{"formula": "HCOOH* → COOH* + H*, Ru(0001), 1.3 chd nm⁻² precoverage", "case": "1.59 nm² cell, chd: 1,3-cyclohexadiene", "xc": "harmonic transition-state theory on r²SCAN+rVV10//rev-vdW-DF2", "remark": "the same calculation in rev-vdW-DF2 missed its lab check on clean surfaces' barriers; the search may have missed a lower arrangement of the layer; any barrier to entering the layer is left out", "decadic logarithm of the reactive sticking coefficient at 300 °C in the absence of blocking by the layer": 0.0}